* ScZrAuZn (P4mm): r2SCAN+D3(BJ) density of states within about 0.2 eV of the Fermi energy 0.893 states/eV per atom, mean carrier speed at the Fermi energy 2.614 10⁵ m/s
* AlBNP (Pmm2): HSE06 lowest optical phonon frequency at Γ (imaginary shown as negative) 282.1 cm⁻¹
* MgRu2Ge2 (I4/mmm): HISS elastic stiffness c33 217.6 GPa, elastic stiffness c44 24.44 GPa, Poisson's ratio (Voigt–Reuss–Hill average) 0.369, speed of sound (longitudinal, polycrystalline) 5.318 km/s, isotropic aggregate VS 2.422 km/s, Debye characteristic temperature from elastic data 318.7 K
* HfTiSn4 (I422): r2SCAN (remark: doubtful: the cell and its end members may not have kept one structure) mixing enthalpy with respect to I4/mcm HfSn2 and I4/mcm TiSn2 7.763 meV/atom
* Y3LuAl4 (Im-3m): r2SCAN average volume per atom 23 A^3/atom
* HfSe (P6_3/mmc), in the TiSe lattice: HISS (remark: without LO-TO splitting) maximum zone-center phonon frequency (no LO-TO splitting) 294 cm⁻¹
* Cu2SnS3 (Imm2), at 3 GPa: HSE06 (remark: doubtful) calculated band gap Eg 0.7 eV
* Ti2WAl (Fm-3m): rev-vdW-DF2 average volume per atom 16 A^3/atom